Cu2SO5 [C2/m]; PBEsol+DMFT; largest lasting moment of a d shell in the paramagnet 0.916 μB; largest instantaneous moment of a d shell 0.963 μB
WPt$_{2}$Ni$_{2}$ intermetallic [No. 12], neutral H interstitial ($\mathrm{H_{i}}$), cell size N$_{atoms}$ = 30; AM05; density of states within about 0.4 eV of the Fermi level 0.808 states/eV per atom
U$_{2}$CrN$_{3}$ (uranium chromium nitride) [No. 71], S dopant on a N site ($\mathrm{S_{N}}$) (next to 2 Cr), dopant: S, 6.67%; r2SCAN+SOC (remark: doubtful: the cells may be in different spin or electronic states, so their differences needn't come from the stated change); density of states within about 0.4 eV of the Fermi level 0.856 states/eV per atom; net spin moment of the cell 17.67 μB; largest spin moment on one atom 2.104 μB; largest orbital moment on one atom, in size 1.013 μB
ZrCoNiIn [F-43m]; r²SCAN; density of states within about 0.4 eV of the Fermi level 0.287 states/eV per atom; spin polarisation near the Fermi level 39.33 %; largest spin moment on one atom 1.598 μB
SrMg$_{6}$Al$_{2}$ intermetallic [No. 123]; MS-B86bl; energy of formation -0.07 eV/atom
orthorhombic SiS$_{2}$, Ru dopant on a Si site ($\mathrm{Ru_{Si}}$), 1/16 substitution; HSEsol; computed widest gap near the Fermi level 1.817 eV; computed gap between filled and empty levels 1.817 eV; net spin moment of the cell 2 μB; largest spin moment on one atom 1.234 μB
Ba2YbReO6 [Fm-3m], As substituting for O, 1 in 24; r²SCAN; mean distance from the doped site to its nearest neighbour 2.248 Å; change in volume per atom 4.382 %
MgAg$_{2}$GeS$_{4}$ (100) [No. 82], 14.1 Å thin film; HSE; surface energy 0.55 J/m2
Ge$_{2}$ZrF$_{8}$ [No. 12], 2D sheet, thickness 1 layer; r2SCAN+rVV10; cleavage energy 0.23 J/m2
Sc3InGaN5 [R3m], neutral O interstitial, 40-atom cell, from the pure elements; r²SCAN; defect formation energy 0.90 eV
Hf2S [P63/mmc], (10-11) surface, 11.2 Å film; r²SCAN; mean distance to the nearest neighbour 2.596 Å; distance between the film's outermost nuclei 10.19 Å; shortest distance between two atoms 2.556 Å
ThSiSe [I4/mmm], Sb substituting for Si, 1 in 10; r²SCAN; lattice constant a 4.039 Å; lattice constant c 17.65 Å; mean distance from the doped site to its 8 nearest neighbours 3.087 Å; change in volume per atom 1.281 %
HgZn$_{2}$S$_{2}$Te [No. 156], Se dopant on a S site ($\mathrm{Se_{S}}$) (site 2 of 4), dopant: Se, 25%; HSE (remark: doubtful: the k-mesh, or the interpolation on it, may be too coarse); computed gap between filled and empty levels 0.159 eV; computed widest gap near the Fermi level 0.204 eV
RbSnInCl$_{6}$ (rubidium tin indium chloride) [No. 149], (11-20) face, 10.6 Å thin film; GGA-PBEsol; ionization energy 6.66 eV
ordered In$_{1.5}$Ga$_{1.5}$N$_{2}$As [No. 8], neutral In vacancy ($\mathrm{V_{In}}$) (next to 3 N), cell size N$_{atoms}$ = 36; r2SCAN+D4; density of states within about 0.4 eV of the Fermi level 0.086 states/eV per atom
Nb$_{2}$Co$_{3}$Cu intermetallic [No. 40]; MACE-MPA-0 (machine-learned potential); lowest optical phonon at the zone centre (negative if imaginary) 75.94 cm⁻¹
Ni4In2Sn5Bi [P-42m]; PET-OMat-S (machine-learned potential); transverse speed of sound in a polycrystal 1.788 km/s; elastic Debye temperature 216.5 K
RuCo$_{4}$Al$_{5}$ intermetallic, (101) slab, parent-cubic {510} orientation, thickness of about 11 Å, with replacement of the outermost aluminum by titanium; GGA-PBEsol; computed band gap 0.00 eV
KCuFCl2 [I4/mcm]; DFT-LDA (remark: doubtful: it includes the strain energy of another functional's geometry); energy of formation -1.63 eV/atom
BaTaSe3 [P63/mmc], (10-10) surface, 12.3 Å film; r²SCAN; work function 3.15 eV
fcc Fe [No. 225], substitutional Sb ($\mathrm{Sb_{Fe}}$), 1/27 substitution; DFT-LDA; density of states within about 0.4 eV of the Fermi level 1.644 states/eV per atom; spin polarisation near the Fermi level -23.81 %; net spin moment of the cell 63.11 μB; largest spin moment on one atom 2.487 μB
Hf3Zn2In [P4/mmm]; HSE (remark: doubtful: it includes the strain energy of another functional's geometry); energy of formation -0.15 eV/atom
HfMnSi (hafnium manganese silicide) [No. 62], As dopant on a Si site ($\mathrm{As_{Si}}$), dopant: As, 25%; GGA-PBEsol; density of states within about 0.4 eV of the Fermi level 0.675 states/eV per atom; net spin moment of the cell 6.579 μB; largest spin moment on one atom 1.937 μB
Pt5PdS12 [C2/m]; rev-vdW-DF2; energy of formation -0.45 eV/atom